Computed values

| Formula | Space group | System | Method | Remark | Result |
|---|---|---|---|---|---|
| La2PtCuC (lanthanum platinum copper carbide) | P4/mmm | - | HSE06 hybrid DFT | - | formation energy -0.4 eV/atom |
| Cs2LiAlCl6 (cesium lithium aluminum chloride) | Fm-3m | (111) plane strained biaxially by +0.75% | HSE06 hybrid DFT | without LO-TO splitting | highest zone-center phonon frequency 328 cm-1 |
| AgCd2AlSe4 (silver cadmium aluminum selenide) | I-42m | - | DFT (PBEsol) | - | hole mass (harmonic mean over directions) 0.280 m_e; shear modulus (Hill average) 16.82 GPa; Young's modulus (Hill average) 45.90 GPa; elastic constant C11 71.39 GPa; elastic constant C12 49.85 GPa |
| Zr2VRh intermetallic | P4/mmm | lattice fixed to that of Ta2VRh | HSE06 hybrid DFT | - | lowest optical phonon at the zone centre (negative if imaginary) 138.1 cm⁻¹ |
| cobalt monogermanide | Pnma | - | DFT-LDA | - | density of states within about 0.4 eV of the Fermi level 0.858 states/eV per atom |
| YCo2P2 (yttrium cobalt phosphide) | I4/mmm | (100) plane strained biaxially by -1.6% | DFT (PBEsol) | - | volume 13 Å³/atom |
| FePtRhGe | F-43m | - | DFT-LDA | - | volume 13 Å³/atom |
| MgScCuSn intermetallic | F-43m | - | HSE06 hybrid DFT | - | bulk modulus 70 GPa |
| KNaMg2Bi2 | P4mm | - | HSE06 hybrid DFT | - | elastic constant C13 13.03 GPa; elastic constant C33 26.46 GPa; elastic constant C44 8.93 GPa; Poisson's ratio (Hill average) 0.261; longitudinal speed of sound in a polycrystal 2.868 km/s; transverse speed of sound in a polycrystal 1.632 km/s |
| Ga3AlN4 (gallium aluminum nitride) | P-43m | (001) plane strained biaxially by +1.6% | MS-B86bl | - | volume 11 Å³/atom |
| CdHgSSe | Pmm2 | - | r2SCAN meta-GGA | - | lowest optical phonon at the zone centre (negative if imaginary) 26.26 cm⁻¹; mean lattice thermal conductivity at 300 K 1.167 W/(m K); mean lattice thermal conductivity at 300 K with a single isotope of each element 1.176 W/(m K) |
| RbKHgSe (rubidium potassium mercury selenide) | I-4m2 | - | r2SCAN meta-GGA | - | computed band gap 2.3 eV |
| Al2GaAs3 (aluminum gallium arsenide) | R3 | - | DFT (PBEsol) | - | hole mass (harmonic mean over directions) 0.210 m_e; shear modulus (Hill average) 39.41 GPa; Young's modulus (Hill average) 99.82 GPa; elastic constant C11 129.1 GPa; elastic constant C12 48.55 GPa |
| ScPd2Sb | I4/mmm | - | mBEEF | doubtful: it relaxed to a cell whose proportions differ from the given one's by over 8% | formation energy -1.0 eV/atom |
| Hg2SnGeAs4 | I-4 | - | SevenNet-0 (machine-learned potential) | - | formation energy 0.0 eV/atom |
| RbReCl6 (rubidium rhenium chloride) | R-3 | (10-10) plane strained biaxially by +1% | r2SCAN meta-GGA | - | lowest optical phonon at the zone centre (negative if imaginary) 41.47 cm⁻¹ |